First-principles data

rutile TiO<sub>2</sub> with 1 Ti replaced by Hf in a supercell of 16 formula units (stress-free, space group Fmmm, the ideal rutile cell's axes a ≤ b) was studied in r²SCAN+rVV10 (remark: not checked against measurements), where its lattice constant a equals 4.599 Å, its lattice constant b equals 4.599 Å, its lattice constant c equals 2.969 Å, its volume per formula unit equals 31.39 Å³ and its largest deviation of a cell angle from 90° equals 0.1 degrees.
Within LDA, a (101) superlattice of rutile TiO2 and SiO2 (1 and 1 cation planes in turn, stress-free, space group P21, the ideal rutile cell's axes) (remark: not checked against measurements) is found to have a lattice constant a of 4.292 Å, a lattice constant b of 4.349 Å, a lattice constant c of 2.846 Å, a volume per formula unit of 26.56 Å³ and a largest deviation of a cell angle from 90° of 0.8 degrees.
Within LDA, polar orthorhombic ZrO<sub>2</sub> containing Si on 6.25% of the cation sites in a planar arrangement, adjacent cation planes normal to the b axis being filled in turn (Zr<sub>30</sub>Si<sub>2</sub>O<sub>64</sub> supercell, zero stress) (remark: not checked against measurements) is found to have a lattice constant a of 5.216 Å, a lattice constant b of 4.994 Å and a lattice constant c of 5.026 Å.
V-doped polar orthorhombic (Pca2_1) HfO<sub>2</sub> with V on 12.5% of the cation sites and compensating vacancies on 3.12% of the cation sites (cell and ions relaxed to zero stress, single Hf<sub>27</sub>V<sub>4</sub>O<sub>64</sub> SQS cell) was studied in HSE06 (remark: not checked against measurements), where its lattice constant a equals 5.325 Å, its lattice constant b equals 4.987 Å and its lattice constant c equals 5.073 Å.